Calculated properties

Calculations on AlEt3 adsorbed on bare cubic TaN(100), distorted (intact molecule, surface coverage 0.65 nm^-2) with r2SCAN+rVV10 (remark: the thin slab distorts; the surface is metastable, as it has a lower form) yield a sum of the net atomic Bader charges over the adsorbate of 0.07 e and an adsorption-induced work function change of -0.20 eV.
Calculations on a Cl atom (bonded to Al, and to Al of the surface) of intact adsorbed AlMe2Cl on amorphous Al2O3 surface at a coverage of 7.2 F atoms per nm² (adsorbed at a surface density of 0.90 × 10¹⁴ per cm²) with r2SCAN ΔSCF on r2SCAN+rVV10 geometries (remark: not checked against measurements; one small patch, and a learned potential made the glass; the surface is metastable, as it has a lower form; a bond of the surface opens) yield a core-level Cl 2p3/2 binding-energy shift (relative to Cl bonded to Al in gaseous AlMe2Cl) of 0.50 eV, an initial-state part of the Cl 2p3/2 shift (relative to Cl bonded to Al in gaseous AlMe2Cl) of 1.46 eV and a final-state (screening) part of the Cl 2p3/2 shift (relative to Cl bonded to Al in gaseous AlMe2Cl) of -0.96 eV.
With HSE06//r2SCAN+rVV10, we obtain for the removal of one surface atom as SiCl(g) on (0001) surface of 4H-polytype SiC after Cl displaces 3.1 OH per nm² from an adlayer of one OH on each top Si (A = 0.98 nm² per surface cell) (remark: not checked against measurements; an upper bound; on the hexagonally stacked one of this polytype's two terraces; the starting surface has a lower form) a lowest removal energy found among the sites, with any ligands supplied by the surface of 8.91 eV.
Calculations on the reaction SiH2Cl2* → SiH2Cl* + Cl* on Sc/Si-terminated ScSi(010) (axes c < a < b) with harmonic transition-state theory on rev-vdW-DF2 (remark: this method missed its lab check on barriers; the program warned about an electronic state; it probably has a faster way to split; no saddle was found on the path) yield a log₁₀(k_−1/s⁻¹), reverse step, per site with θ = 1 for each reacting adsorbate, T = 300 °C of 5.9.
With scalar-relativistic LDA, we obtain for a pair of neutral Tc and Te atoms in vacuum (classical trajectories on the repulsive branch of the lowest potential curve found, at the stated c.m. energy) (remark: not checked against measurements) an elastic momentum-transfer cross section Q_m at 100 eV of 5.37 Å², an elastic momentum-transfer cross section Q_m at 300 eV of 3.46 Å², an elastic momentum-transfer cross section Q_m at 1000 eV of 1.91 Å² and an elastic momentum-transfer cross section Q_m at 3000 eV of 1.04 Å².
Calculations on an O atom (bonded to 1 Ga and 3 Zn; 2.74 Å from the defect) at an O vacancy holding one H (charge +1; as H on metal; the missing O was bonded to 1 In, 1 Ga and 1 Zn; nearest metals Ga at 1.7 Å, Zn at 2.1 Å, In at 2.3 Å, Zn at 2.8 Å and Zn at 3.0 Å) in a-InGaZnO4 with r2SCAN (remark: such values missed their lab check; a learned potential made the glass) yield a C_Q(¹⁷O) of -2.70 MHz and an asymmetry parameter of the nuclear quadrupole interaction of 0.77.
Calculations on the reaction Ti(NH3)CpCl2* → Ti(HCl)(NH2)CpCl* on N/Ti-terminated TiN(100) with harmonic transition-state theory on r2SCAN+rVV10//rev-vdW-DF2 (remark: the same calculation in rev-vdW-DF2 missed its lab check on barriers; only an estimate, as no saddle converged) yield a base-10 logarithm of the forward reaction rate constant in s⁻¹ at 200 °C of -14.3, a base-10 logarithm of the forward reaction rate constant in s⁻¹ at 300 °C of -9.3 and a base-10 logarithm of the forward reaction rate constant in s⁻¹ at 400 °C of -5.8.
Calculations on an O atom (bonded to 4 In at 2.10 to 2.27 Å) in amorphous In-Zn-O with In:Zn = 2:1 (pristine, quenched model 1) with r2SCAN (remark: such values missed their lab check; a learned potential made the glass) yield a C_Q(¹⁷O) of -1.83 MHz and an asymmetry parameter of the nuclear quadrupole interaction of 0.57.
With r2SCAN, we obtain for a free-standing 0.84 nm thick (10-10) film of MoP (P-6m2) (6 atomic layers, unlike faces with the top one P-terminated, with 9.7 Cl atoms/nm² adsorbed in an ordered layer on the top face, 300 K, current along [0001], by projection on atomic spheres) (remark: the adsorbed atoms are so close that they probably repel and overlap) a G_ads/G_total (ballistic, adsorbed Cl) of 1.3 %, a ballistic conductance projected onto layer 1 from the top (P), normalised to the total of 1.4 %, a ballistic conductance projected onto layer 2 from the top (Mo), normalised to the total of 37.5 %, a ballistic conductance projected onto layer 3 from the top (P), normalised to the total of 2.2 %, a ballistic conductance projected onto layer 4 from the top (Mo), normalised to the total of 15.4 % and a ballistic conductance projected onto layer 5 from the top (P), normalised to the total of 2.2 %.
With transition-state theory on optB88-vdW//r2SCAN+rVV10, we obtain for (cyclopentadienyl)tris(dimethylamido)hafnium adsorbed on a full inhibitor layer of methanesulfonic acid (bound by MeSO3H → CH3SO3* + ½ H2; 5.7 per nm²), less one molecule per cell, on bare Ru(0001) surface (slab cell with a surface area of 1.57 nm²) (remark: not checked against measurements; with estimated vibrations) a base-10 logarithm of the rate constant for desorption of the intact molecule in s⁻¹ at 150 °C of 10.1, a base-10 logarithm of the rate constant for desorption of the intact molecule in s⁻¹ at 250 °C of 11.8 and a base-10 logarithm of the rate constant for desorption of the intact molecule in s⁻¹ at 350 °C of 13.0.
With scalar-relativistic ωB97M-V, we obtain for a pair of neutral F and Tc atoms in vacuum (classical trajectories on the repulsive branch of the lowest potential curve found, at the stated c.m. energy) (remark: not checked against measurements) an elastic momentum-transfer cross section Q_m at 100 eV of 2.66 Å², an elastic momentum-transfer cross section Q_m at 300 eV of 1.63 Å², an elastic momentum-transfer cross section Q_m at 1000 eV of 0.855 Å² and an elastic momentum-transfer cross section Q_m at 3000 eV of 0.394 Å².
Calculations on dissociation of adsorbed CH3CH(CH3)O into adsorbed CH3C(CH3)O and an adsorbed H atom on Al-terminated γ-TiAl(110) with RPBE//rev-vdW-DF2 (remark: not checked against measurements) yield an energy of reaction with all species adsorbed separately of 0.62 eV.
With r2SCAN, we obtain for an O atom (bonded to 3 In and 1 Zn; 3.09 Å from the defect) at interstitial H (charge -1; as H on metal; nearest metals Zn at 1.6 Å, Ga at 1.9 Å, Zn at 2.3 Å, Ga at 2.8 Å and Ga at 3.0 Å) in amorphous indium gallium zinc oxide with an atomic ratio of In:Ga:Zn = 2:3:1 (remark: not checked against measurements; a learned potential made the glass; usually not the lowest form at this charge; without the cell's charged background, about 0.2 eV higher per unit of positive charge; with the core hole its sign may differ) an initial-state O 1s core-level binding energy shift relative to the O average in the defect-free film of 0.39 eV and a defect-induced initial-state shift in the O 1s binding energy of the same atom of -0.17 eV.
Calculations on the reaction Co(Cp)* → Co(cyclo[CCHCHCHCH])* + H* on Si-terminated CoSi2(111) with RPBE//rev-vdW-DF2 (remark: this method puts whole depositions too far uphill) yield an energy of reaction with all species adsorbed separately of 0.61 eV.
Calculations on the gas-phase electron-impact dissociative ionization e + RhI(CO)3 → Rh(CO)3⁺ + I + 2e with CCSD(T)//ωB97X-D3(BJ) (remark: not checked against measurements) yield a minimum energy thermochemically required for the reaction at 0 K of 10.16 eV.
Calculations on MoF6(ads) on surface-fluorinated monoclinic-phase HfO2(-111) with 18.3 F per 100 Å² (intact molecule, surface coverage 0.76 nm^-2) with r2SCAN+rVV10 (remark: the surface is metastable, as it has a lower form; a bond of the surface opens) yield a surface distortion energy of 0.26 eV, a deformation energy of the adsorbate of 0.12 eV, an interaction energy of the deformed adsorbate and surface of -0.92 eV and a nonlocal dispersion contribution to the adsorption energy of -0.34 eV.
With HSE06, we obtain for a Ge•(O₂Ge) dangling bond near the Ge(001)/GeO2 boundary in interface model 2 (depth in a-GeO2 = 1.2 Å, relative to interface 1) (remark: one site in one model) a total spin magnetisation in charge state +1 of 0.00 μB, a nearest-neighbour distance of the Ge atom (Ge–O), q = +1 of 1.722 Å and an IAO partial charge on Ge (charge state +1) of 1.19 e.
With scalar-relativistic CCSD(T), we obtain for a pair of neutral Ne and Ta atoms in vacuum (head-on approach along the lowest potential curve found, at the stated c.m. energy) (remark: not checked against measurements; lacks spin-orbit coupling, which matters here) a r_min at 1 eV of 2.047 Å, a r_min at 3 eV of 1.757 Å, a r_min at 10 eV of 1.470 Å, a r_min at 30 eV of 1.216 Å, a r_min at 100 eV of 0.939 Å and a r_min at 300 eV of 0.715 Å.
Calculations on hydrogen replacing nitrogen in zinc-blende boron nitride (charge state -2, H relaxed off-center, resembling an interstitial–vacancy pair) with HSE06 (remark: from a small supercell, whose images affect the defect strongly) yield a shortest H–N distance among the neighbors of H and of its initial site of 1.04 Å, a longitudinal spring constant between hydrogen and its nearest nitrogen atom among the neighbors of its relaxed and initial positions of 29.7 eV/Å², an interatomic distance from H to each of its 2nd to 3rd nearest N among the neighbours of H and of its original site of 1.91 Å, a H–N stretching force constant for the 2nd to 3rd nearest N atoms among the neighbors of H and of its initial site of -0.8 eV/Å², a shortest H–B distance among the neighbors of H and of its initial site of 2.02 Å and a longitudinal spring constant between hydrogen and its nearest boron atom among the neighbors of its relaxed and initial positions of 1.1 eV/Å².
With r2SCAN on HSE06 geometries, we obtain for carbon replacing oxygen in monoclinic zirconium oxide (charge +2, spin 1, on the O site with 3 Zr at a mean 2.09 Å, about C1 symmetry, nucleus: Zr with 6 O at 2.03 to 2.19 Å and 1 C at 2.40 Å, 2.4 Å from the atom with the most spin) (remark: this charge is never the stable one; the ground state is unsure; the isotropic part is numerically unsure by about 3 MHz; the isotropic part lacks core polarization; in a test radical the isotropic part was over 25% off the all-electron value) an a_iso(⁹¹Zr) of 5.86 MHz.
With r2SCAN with half a core hole, we obtain for an O atom (neighbours Zn at 1.92 Å (which has 4 O), Zn at 1.96 Å (4 O), Zn at 2.04 Å (5 O), In at 2.21 Å (5 O)) in amorphous In-Zn-O with In:Zn = 1:1 (undefected host, quenched structure no. 4, broadening width 1 eV, energies corrected to reproduce the experimental peak in ZnO) (remark: such values missed their lab check; a learned potential made the glass) an O K-edge absorption onset at a cross section of 0.25 Mb of 531.44 eV, a spectral centroid E_c of the oxygen K-edge absorption in the range 528 to 548 eV of 538.88 eV, an oxygen K-edge absorption peak energy (1st of 3 peaks) of 534.3 eV, an O K-edge photoabsorption peak location (no. 2 of 3) of 536.8 eV and a photon energy at the 3rd of 3 O K-edge absorption maxima of 541.3 eV.
With DD-PBE0 on r2SCAN geometries, we obtain for an extra Mo atom in amorphous SiO2 with one OH group to six Si (charge +2, Fermi level at mid-gap, mean over cells' lowest sites) (remark: not checked against measurements; the glass is a bond-switching model; the glass settled further in some cells; this method may prefer other sites) an incorporation energy relative to an isolated Mo atom of -2.21 eV.
Calculations on the first transition state in the aqueous cleavage of the Ga-N bond of Ga(OH)2(H2O)-NHGa(OH)2(H2O) (a cluster model of GaN) by two HF (3 further explicit waters, etchant at 1 mol/L, its parts already together, a path on which the metal first binds the new group; at this point: Ga-F forms and H transfer) with B3LYP-D4/C-PCM yield a Ga–N distance to the leaving group of 1.974 Å, an unsigned wavenumber of the imaginary mode of 124 cm⁻¹, a Ga-F distance (forming bond) of 2.487 Å and a ∠(forming bond, bond to LG) of 79 deg.
With r2SCAN+rVV10, we obtain for La in place of Hf at the 180° domain wall on (100) in polar orthorhombic (Pca21) HfO2 (with the tetragonal pattern kept and the polar layers in register, charge -1, defect at (0, 0, 0) of the non-polar parent's cell, one defect per 51 Å² of wall, wall moving with oxygen staying in its cation tetrahedron) (remark: not checked against measurements; the wall slides freely from some places; the fixed cell favours places midway through a step; depends on the cell's width; uncorrected for its images' field, which can attract the wall) a ΔE_barrier for the DW to pass the defect, overall, easier direction of 0.491 eV and an overall energy barrier for the domain wall to pass the defect, harder direction of 0.500 eV.